DFT results

formula; symmetry; functional; formation energy [eV atom⁻¹]
AgSn3; I4/mmm; AM05; 0.06